DFT (LDA) gives WSSe (space group P-3m1) (+2% uniaxial strain along [11-20]) (remark: doubtful) a CBM effective mass of 0.52 m_0.
DFT (PBE) predicts that Pb2SSe (space group R3m) has a CBM effective mass of 0.44 m_0.
DFT (r2SCAN) gives Hg$_3$MgGe$_2$Se$_8$ (space group C2) (+1.6% biaxial strain parallel to (001)) a CBM effective mass of 0.11 m_0.
PBE+D3 predicts that octalithium plumbate (space group R-3) has a CBM effective mass of 0.68 m_0.